Simulation summary

(110)-oriented PdCo<sub>2</sub>Fe<sub>3</sub> surface (P4/mmm, no. 123), 5.8 Å slab
functional: HSE06 hybrid DFT
remark: doubtful: it includes the strain energy of another functional's geometry
E<sub>surf</sub>: 2.06 J m⁻²